DFT results

nitratine (sodium nitrate) [R-3c]; r²SCAN; electron effective mass m*: 2.60 m_0
Sc5Rh intermetallic [C2/m]; r²SCAN; average QTAIM charge of Sc: 0.58 e; average QTAIM charge of Rh: -2.89 e
potassium lithium barium bromide K2LiBaBr5 [Cmc21]; r²SCAN+rVV10; EFG V_zz (Li): -0.077 ×10²¹ V/m²; η_Q(Li): 0.99; magnitude of the Li quadrupole coupling constant: 0.075 MHz; highest pure quadrupole resonance frequency of lithium: 0.043 MHz; EFG V_zz (Ba): 4.92 ×10²¹ V/m²; η_Q(Ba): 0.25
La2Pt4GeAs3 [P-4m2]; r²SCAN; ħω_p (intraband, unscreened): 3.93 eV; minimum unscreened ħω_p over polarizations: 2.94 eV; lowest-energy plasmon: 13.62 eV; α_s (opaque sample): 48 %; light transmittance τ_v of a 10 nm layer: 28 %; hyperbolic spectral bandwidth Δ(ħω): 0.00 eV
titanium tantalum antimonide TiTaSb [I4/mmm]; r²SCAN; Ti-site μ_spin magnitude (incl. SOC): 0.56 μ_B
Ba2Ag4Ga3Ge [P-4m2]; r²SCAN; reflectivity at 450 nm: 61 %; reflectivity at 550 nm: 65 %; reflectivity at 633 nm: 67 %; reflectivity at 650 nm: 67 %
Sr2CaAsCl3 [P4/mmm]; r²SCAN+rVV10; electron effective mass m*: 0.53 m_0
C10H16CdN2O4S4 [P-1]; r²SCAN+rVV10; stiffness matrix element C44: 5.8 GPa; stiffness matrix element C55: 8.1 GPa; stiffness matrix element C66: 5.7 GPa; stiffness matrix element C14: 2.2 GPa; stiffness matrix element C15: 0.4 GPa; stiffness matrix element C16: 2.1 GPa
W3Ru3Pt2 intermetallic [Pmmm]; r²SCAN; total DOS at the Fermi energy calculated with SOC: 0.59 per eV per atom; atomisation energy per atom including spin-orbit effects: 6.56 eV per atom
BaMg6Ge2 [P4/mmm]; r²SCAN; imaginary part of the dielectric constant due to interband transitions at 0.5 eV: 33; imaginary part of the dielectric constant due to interband transitions at 0.75 eV: 31; imaginary part of the dielectric constant due to interband transitions at 1 eV: 36; imaginary part of the dielectric constant due to interband transitions at 1.25 eV: 26; imaginary part of the dielectric constant due to interband transitions at 1.5 eV: 28; imaginary part of the dielectric constant due to interband transitions at 2 eV: 27
KNa2YBr6 [R3]; r²SCAN+SOC; spin-orbit-induced spin splitting in the valence band: 0.00 meV; valence-band spin-splitting coefficient α: 0.05 eV Å; conduction band spin-splitting energy: 29 meV; conduction-band spin-splitting constant α: 0.14 eV Å
V2Si4O11 [P-1]; r²SCAN+U; 3d orbital population per V atom (occupied states): 3.1; normalized first moment of the occupied V 3d projected density of states about the VBM: -2.24 eV; 3p orbital population per Si atom (occupied states): 0.9; normalized first moment of the occupied Si 3p projected density of states about the VBM: -6.23 eV; 2p orbital population per O atom (occupied states): 5.1; normalized first moment of the occupied O 2p projected density of states about the VBM: -4.46 eV
Y6In2CO [Fm-3m]; r²SCAN; atomic volume: 22.7 Å3/atom
radium cerium manganese oxide Ra4CeMn3O12 [R-3m]; r²SCAN+U; VB1–VB2 splitting in the spin channel of the VBM: 0.03 eV
Cs5In(P2Se6)2 [P42/m]; r²SCAN+rVV10; electron effective mass in the ab plane: 0.95 m_0; m_e* along c: 0.72 m_0
La2Ir2In3 intermetallic [C2/m]; r²SCAN; average QTAIM charge of La: 1.44 e; average QTAIM charge of Ir: -1.54 e; average QTAIM charge of In: 0.07 e